Computed values

TaAg (space group Pm-3m) (on the lattice of TaRu) was studied in OFR2, where its density of states within about 0.2 eV of the Fermi energy equals 0.584 states/eV per atom and its average electron speed at the Fermi level equals 3.569 10⁵ m/s.
Sc2GeAt2 (space group R-3m) was studied in rev-vdW-DF2, where its density of states within about 0.2 eV of the Fermi energy equals 0.166 states/eV per atom.
Ba2Cu2PAs (space group No. 187) was studied in PBEsol, where its density of states within about 0.2 eV of the Fermi energy equals 0.161 states/eV per atom.
ZrMnGe (space group No. 139) (+2.25% [001] uniaxial strain) was studied in BEEF-vdW, where its density of states within about 0.2 eV of the Fermi energy equals 0.730 states/eV per atom, its near-E_F spin polarization equals 0.32 %, its highest spin magnetic moment among all atomic sites equals 2.294 μ_B, its strain energy E_s equals 4.680 meV per atom and its σ (uniaxial, tension positive) equals 4.015 GPa.
Within HSE06, CaAg6Ge2 (space group No. 123) (-2% equibiaxial strain in (001)) is found to have a density of states within about 0.2 eV of the Fermi energy of 0.255 states/eV per atom and a mean biaxial stress (tension positive) of -1.765 GPa.
Within LAK, Au5Zn4Pb (space group No. 123) (lattice fixed to that of Au5Zn4Ge) is found to have a density of states within about 0.2 eV of the Fermi energy of 0.251 states/eV per atom.
Mg2Hf2Zr (space group I4/mmm) was studied in v2-sregTM, where its density of states within about 0.2 eV of the Fermi energy equals 0.696 states/eV per atom.
CoAu5Ga2Bi2 (space group P3m1) was studied in r2SCAN, where its density of states within about 0.2 eV of the Fermi energy equals 0.411 states/eV per atom.
InBi (indium bismuthide) (space group No. 129) was studied in sX-LDA (remark: doubtful), where its density of states within about 0.2 eV of the Fermi energy equals 0.138 states/eV per atom.
Within LDA, V2MoS4Se2 (space group No. 187) is found to have a density of states within about 0.2 eV of the Fermi energy of 0.544 states/eV per atom, a near-E_F spin polarization of -31.18 % and a highest spin magnetic moment among all atomic sites of 0.633 μ_B.
Within WC, Cu4Al (space group No. 166) (+1.8% [0001]/[11-20] shear strain) is found to have a density of states within about 0.2 eV of the Fermi energy of 0.315 states/eV per atom, a strain energy E_s of 0.609 meV per atom and a shearing stress of 0.924 GPa.
Within PBEsol, RhPtAl2 (space group Fm-3m) is found to have a density of states within about 0.2 eV of the Fermi energy of 0.646 states/eV per atom and an average electron speed at the Fermi level of 4.852 10⁵ m/s.
CoCuP (space group No. 216) was studied in r²SCAN+rVV10, where its density of states within about 0.2 eV of the Fermi energy equals 0.776 states/eV per atom and its average electron speed at the Fermi level equals 4.661 10⁵ m/s.
Within LDA, SrCu2GeSb2 (space group P-3m1) (on the lattice of SrCu2SnSb2) is found to have a density of states within about 0.2 eV of the Fermi energy of 0.163 states/eV per atom.
WPd2NiGe2 (space group P-4m2) (at 3 GPa) was studied in PBEsol, where its density of states within about 0.2 eV of the Fermi energy equals 1.017 states/eV per atom.
Within GAM, SrAu3Sn (space group No. 129) is found to have a density of states within about 0.2 eV of the Fermi energy of 0.443 states/eV per atom.
Within OFR2, Hf4FeCu3 (space group No. 47) (remark: doubtful: a missing or small moment may come from starting with too little spin, or none) is found to have a density of states within about 0.2 eV of the Fermi energy of 0.951 states/eV per atom.
Au4Cu3In (space group No. 139) (+1.6% [100] uniaxial strain) was studied in PBEsol, where its density of states within about 0.2 eV of the Fermi energy equals 0.339 states/eV per atom and its σ (uniaxial, tension positive) equals 0.314 GPa.
SrMg2Pd (space group Cmcm) was studied in LDA (remark: doubtful: the k-mesh, or the interpolation on it, may be too coarse), where its density of states within about 0.2 eV of the Fermi energy equals 0.612 states/eV per atom.
Pd3Al (space group No. 225) was studied in SCAN+rVV10, where its density of states within about 0.2 eV of the Fermi energy equals 0.364 states/eV per atom and its average electron speed at the Fermi level equals 6.617 10⁵ m/s.
Within MS-PBEl, Pt5Ni2 (space group No. 139) (+1.5% [110] uniaxial strain) is found to have a density of states within about 0.2 eV of the Fermi energy of 1.328 states/eV per atom, a near-E_F spin polarization of -6.13 % and a highest spin magnetic moment among all atomic sites of 0.794 μ_B.
Within optB88-vdW, Cd3SbI3 (space group No. 221) is found to have a density of states within about 0.2 eV of the Fermi energy of 0.328 states/eV per atom, a Hill-averaged shear modulus G_H of 16.63 GPa, an isotropic Young's modulus in the Voigt–Reuss–Hill (VRH) scheme of 43.40 GPa, an elastic stiffness c11 of 76.21 GPa, an elastic stiffness c12 of 17.52 GPa and an elastic stiffness c44 of 11.15 GPa.
Within PBEsol, VFe3 (space group Pm-3m) (remark: doubtful) is found to have a density of states within about 0.2 eV of the Fermi energy of 0.966 states/eV per atom, an average electron speed at the Fermi level of 3.654 10⁵ m/s, a near-E_F spin polarization of -34.63 %, a Hill-averaged shear modulus G_H of 106.9 GPa, an isotropic Young's modulus in the Voigt–Reuss–Hill (VRH) scheme of 279.9 GPa and an elastic stiffness c11 of 316.8 GPa.
Within r2SCAN, Ir5GaAl4 (space group P4/mmm) is found to have a density of states within about 0.2 eV of the Fermi energy of 0.310 states/eV per atom, a Hill-averaged shear modulus G_H of 105.7 GPa, an isotropic Young's modulus in the Voigt–Reuss–Hill (VRH) scheme of 278.0 GPa, an elastic stiffness c11 of 350.4 GPa, an elastic stiffness c12 of 204.2 GPa and an elastic stiffness c13 of 192.4 GPa.
MoP2 (space group Cmc21) was studied in TM, where its density of states within about 0.2 eV of the Fermi energy equals 0.170 states/eV per atom.
AgCu2In5 (space group Cm) was studied in PBEsol, where its density of states within about 0.2 eV of the Fermi energy equals 0.320 states/eV per atom.
Within HSE06, Sn2Pb3Si3 (space group Amm2) is found to have a density of states within about 0.2 eV of the Fermi energy of 0.092 states/eV per atom.
Ag2CuSn (space group No. 225) (at p = 4 GPa) was studied in r2SCAN, where its density of states within about 0.2 eV of the Fermi energy equals 0.215 states/eV per atom and its average electron speed at the Fermi level equals 12.40 10⁵ m/s.
Within r²SCAN+D3(BJ), TeO2 (tellurium dioxide) (space group No. 41) is found to have a density of states within about 0.2 eV of the Fermi energy of 0.030 states/eV per atom.
Within LDA, Hf5Co4Ge (space group No. 123) is found to have a density of states within about 0.2 eV of the Fermi energy of 0.987 states/eV per atom and a highest spin magnetic moment among all atomic sites of 0.000 μ_B.
Rb2CuPo2 (space group No. 72) (+1% equibiaxial strain in (001)) was studied in PBEsol, where its density of states within about 0.2 eV of the Fermi energy equals 0.852 states/eV per atom, its strain energy E_s equals 0.691 meV per atom and its mean biaxial stress (tension positive) equals 0.319 GPa.
Within LDA, RuIrCo4 (space group No. 12) is found to have a density of states within about 0.2 eV of the Fermi energy of 1.605 states/eV per atom, a near-E_F spin polarization of -41.92 % and a highest spin magnetic moment among all atomic sites of 1.738 μ_B.